At the DFT-HSE06 level, Sr2TeSe2 in #139 (under 2 GPa) shows a lattice parameter a of 4.254 angstrom, a unit-cell parameter c of 16.29 angstrom, a mass per unit volume of 5.190 g/cm3, an avg. NN distance r_NN of 2.911 angstrom, a distance from tellurium to the closest atom in its first coordination shell of 2.804 angstrom and a longest Te bond length in the first coordination shell of 2.804 angstrom.
According to rev-vdW-DF2, MoReS3Se in #156 (under 2 GPa) has a lattice parameter a of 3.206 angstrom, a unit-cell parameter c of 11.97 angstrom, a mass per unit volume of 7.127 g/cm3, an avg. NN distance r_NN of 2.422 angstrom, a distance from selenium to the closest atom in its first coordination shell of 2.529 angstrom and a longest Se bond length in the first coordination shell of 2.529 angstrom.
According to DFT-PBEsol, CuCr2S4 in #141 (under biaxial strain of +1% in the (001) plane) has a lattice parameter a of 6.847 angstrom, a unit-cell parameter c of 9.779 angstrom, a mass per unit volume of 4.286 g/cm3, an avg. NN distance r_NN of 2.266 angstrom, a distance from sulfur to the closest atom in its first coordination shell of 2.233 angstrom and a longest S bond length in the first coordination shell of 2.361 angstrom.
According to DFT-r2SCAN, Ag2CdSnSe3Te in Cm has a lattice parameter a of 8.732 angstrom, a cell length b of 8.585 angstrom, a unit-cell parameter c of 7.610 angstrom, a mass per unit volume of 5.728 g/cm3 and an avg. NN distance r_NN of 2.628 angstrom.